Within harmonic transition-state theory on rev-vdW-DF2, the surface dissociation step AlI3* + * → AlI2* + I* on Al/Sc-terminated Al3Sc(111) (remark: this method missed its lab check on barriers) is found to have a log₁₀ of the forward rate constant k_f (s⁻¹) at 200 °C of 10.4, a log₁₀ of the forward rate constant k_f (s⁻¹) at 300 °C of 10.7, a log₁₀ of the forward rate constant k_f (s⁻¹) at 400 °C of 11.0, a log10 of the backward rate constant in site⁻¹ s⁻¹ at 300 °C and unit coverages of 10.1 and a common logarithm of the reaction probability per molecule striking the surface from the gas at 300 °C of 0.0.
the gas-phase dissociative ionization e⁻ + SiMe(OSiH3) → SiMe⁺ + SiH3O + 2 e⁻ was studied in CCSD(T)//ωB97X-D3(BJ) (remark: not checked against measurements), where its 0 K thermochemical limit for the reaction equals 12.46 eV.
Within r2SCAN+rVV10, the reaction MoF6 → MoF5* + F* at a full inhibitor layer of 3-hexyne (bound by hexyne → C6H9* + ½ H2; 2.8 per nm²), less one molecule per cell, on clean TiN(100) (lateral cell area: 1.78 nm²) (remark: not checked against measurements; an unconfirmed saddle; its electronic state is in doubt) is found to have an E_TS relative to the separated reactants of -4.50 eV, an E_TS − E_IS, with the adsorbed state as initial state (IS) of 0.45 eV and a transition-state energy difference between the inhibited and uninhibited surfaces (inhibited − uninhibited, each at its best site) of 0.07 eV.
Within PBEsol, gallium oxide [C2/m, No. 12] (monoclinic β-gallia structure with a > c > b and β = 104°, tensile loading in the [10-1] direction, all other stresses zero) is found to have a Cauchy stress at 1% tensile strain of 1.83 GPa, a Cauchy stress at 2.5% tensile strain of 4.56 GPa, a Cauchy stress at 5% tensile strain of 8.73 GPa, a Cauchy stress at 7.5% tensile strain of 12.3 GPa and a Cauchy stress at 8.8% tensile strain of 13.5 GPa.
Within harmonic transition-state theory on optB88-vdW//rev-vdW-DF2, the elementary step Si2H6_ad → 2 SiH3_ad on Mo(110) with a Cl precoverage of 5.3 × 10¹⁴ atoms/cm² (simulation cell of 1.12 nm² in the surface plane) (remark: the same calculation in rev-vdW-DF2 missed its lab check on clean surfaces' barriers; the layer rearranges into a higher form than its reference, and a lower one may exist) is found to have a log10 of the backward rate constant in site⁻¹ s⁻¹ at 300 °C and unit coverages of 2.9 and a log10 of the reactive sticking coefficient at 300 °C, neglecting site blocking by the layer of 0.0.
a single gas-phase pair of neutral Mg and Rh atoms (head-on approach along the lowest potential curve found, at the stated c.m. energy) was studied in scalar-relativistic LDA (remark: not checked against measurements), where its distance of closest approach r_0 at E = 1000 eV equals 0.506 Å and its distance of closest approach r_0 at E = 3000 eV equals 0.3369 Å.
A neutral Zn atom on Ga's site in clean mixed-dimer GaP(001)-(2×4) surface (2.36 nm² slab cell) was studied in r2SCAN+rVV10 (remark: this method missed its lab check), where its E_seg(6→surface), negative = favourable equals 0.15 eV, its segregation energy from the sixth atomic layer to the second atomic layer (a fourfold site next to one cation) (negative if favourable) equals -0.07 eV, its segregation energy from the sixth atomic layer to the second atomic layer (a fourfold site next to two cations) (negative if favourable) equals -0.07 eV, its segregation energy from the sixth atomic layer to the second atomic layer (a threefold site next to one cation) (negative if favourable) equals -0.34 eV and its segregation energy from the sixth to the fourth atomic layer, negative if favourable equals -0.25 eV.
the dissociation of adsorbed (CH3)2NNH2 to adsorbed N(CH3)2 and NH2 on N-terminated ε-TaN(10-11) was studied in r2SCAN+rVV10//rev-vdW-DF2 (remark: the same calculation in rev-vdW-DF2 missed its lab check), where its energy barrier for the surface reaction from the adsorbed initial state equals 0.39 eV and its E_TS relative to the gas-phase reactant equals -1.90 eV.
Within transition-state theory on optB88-vdW//r2SCAN+rVV10 (no better than guessing on published processes), the initial uptake of MoF6 with no inhibitor on Ru(0001), with a quarter layer of O in hcp hollows (2×2) versus amorphous Si3N4 with 4.3 NH2 and 4.3 NH per nm² (at 10 Pa precursor) (remark: r2SCAN+rVV10 missed its lab check on sticking probabilities; first steps on ideal surfaces, not a film's selectivity; one patch of a glass that a learned potential made; the limits are for a further step that takes 1 s or no time; the slab has a lower form; this approach missed its lab check on selectivity) is found to have a lower limit of log10 of the uptake rate on O-covered Ru over that on Si3N4 (250 °C) of -0.7, a lower limit of log10 of the uptake rate on O-covered Ru over that on Si3N4 (400 °C) of -2.7, a lower limit of log10 of the uptake rate on O-covered Ru over that on Si3N4 (550 °C) of -5.1, a upper limit of log10 of the uptake rate on O-covered Ru over that on Si3N4 (250 °C) of 0.5, a upper limit of log10 of the uptake rate on O-covered Ru over that on Si3N4 (400 °C) of 1.7 and a upper limit of log10 of the uptake rate on O-covered Ru over that on Si3N4 (550 °C) of 2.0.
rupture of the silicon–carbon bond of the low-k organosilicate model compound Si(CH3)3-CH3 by HF in an aqueous medium (extra explicit H2O: 3, etchant: 1 mol/L, pathway: direct, no adduct) was studied in PBE0-D3(BJ)/SMD//B3LYP-D4 (remark: this method missed its lab check), where its Gibbs free energy of the reactant complex relative to the separated reactants at 25 °C equals 25.9 kJ mol⁻¹, its free energy of TS1 (H transfer) relative to isolated reactants at 25 °C equals 158.9 kJ mol⁻¹, its free energy ΔG_int at 25 °C of the reaction intermediate prior to bond scission relative to the free reactants equals 152.5 kJ mol⁻¹, its Gibbs energy of the second transition state relative to the separated reactants (Si-F forms and Si-C breaks, 25 °C) equals 161.6 kJ/mol and its G_rel of the product complex (25 °C, reference: infinitely separated reactants) equals -79.6 kJ mol⁻¹.
Within r2SCAN, an interstitial Cd atom in amorphous hydrogenated silicon carbonitride, a-SiCN:H, containing 39 at.% H (charge: 0, configurational average over supercells) (remark: the glass is a bond-switching model) is found to have a q_Bader(Cd) at the migration saddle of 0.14 e, a N↑ − N↓ at the saddle point of migration of 0 μ_B, a nearest-neighbour distance of Cd at the migration saddle point of 2.52 Å and a host strain energy at the saddle point of the hop of 0.48 eV.
Within transition-state theory on optB88-vdW//r2SCAN+rVV10 (no better than guessing on published processes), the initial uptake of MoO2Cl2 after the inhibitor HCOOH (100 Pa; a layer with a one-molecule gap in each cell wherever it stays) on clean molybdenum (110) versus OH-terminated amorphous SiO2 (4.1 OH/nm²) (at 10 Pa precursor) (remark: r2SCAN+rVV10 missed its lab check on sticking probabilities; first steps on ideal surfaces, not a film's selectivity; one patch of a glass that a learned potential made; the limits are for a further step that takes 1 s or no time; the slab has a lower form; this approach missed its lab check on selectivity; uptake on SiO2 may be too low) is found to have a lower limit of log_10[R_uptake(Mo(110))/R_uptake(SiO2)] at 250 °C of -0.8 and an orders of magnitude by which uptake on Mo(110) is faster than on SiO2 at 250 °C, upper limit of 7.6.